DFT results

InScO3 (C2/m), +3% biaxial strain in the (010) plane, other dimensions held; PBE; average distance from each atom to its closest neighbor 2.110 Å; minimum first-shell distance around Sc 2.059 Å; longest Sc bond length in the first coordination shell 2.346 Å
ReS2Se2V (P-6m2, No. 187); rev-vdW-DF2; net magnetic moment μ 0.1 Bohr magnetons per atom
Ba2LaNbO6 (C2/m, No. 12); HSE06@PBE; calculated smallest valence-to-conduction band gap at the same k-point 5.174 eV
cubic BaO3Sn (Pm-3m, No. 221), starting from the Pm-3m structure; MACE-MPA-0+D3(BJ) (machine-learned potential); E_form -2.5 eV/atom
In4PSb3 (P-4m2); PBEsol; lowest Γ-point phonon frequency excluding acoustic modes (imaginary reported as negative) 35.40 cm⁻¹
2H-SiC (P63mc), -1% biaxial strain in the (11-20) plane; MEAM (force field); lowest Γ-point phonon frequency excluding acoustic modes (imaginary reported as negative) 241.0 cm⁻¹
BiLi2NbO6 (R-3, No. 148); vdW-DF; C13 63.35 GPa; C33 148.2 GPa; C44 73.91 GPa; Hill-averaged Poisson ratio 0.228; polycrystalline longitudinal elastic wave velocity vl 5.754 km s⁻¹; polycrystalline transverse sound velocity 3.416 km s⁻¹
MgO5Zn4 (I-4m2, No. 119); LAK (remark: doubtful: it includes the strain energy of another functional's geometry); E_form -2.0 eV/atom